orthorhombic Ag3HfH7 in Fmm2 was studied in GGA-PBEsol, where its direction-averaged hole mass mh (harmonic mean) equals 0.465 mₑ.
InCuS2 in R-3m was studied in GGA-PBEsol (remark: doubtful), where its direction-averaged hole mass mh (harmonic mean) equals 0.707 mₑ. In experiments on InCuS2 (roquesite, I-42d), the hole mass is 1.3 m_e (Hall effect).
Within r²SCAN, orthorhombic MgGa2O4 (magnesium gallate) in Cmce (remark: doubtful) is found to have a direction-averaged hole mass mh (harmonic mean) of 1.865 mₑ.
Within GGA-PBEsol, tetragonal Hf2RuNiBi2 in I-42d is found to have a direction-averaged hole mass mh (harmonic mean) of 0.362 mₑ, a Voigt–Reuss–Hill shear modulus of 60.51 GPa, a modulus of elasticity (Hill average) of 157.6 GPa, a C11 of 224.0 GPa and a C12 of 87.70 GPa.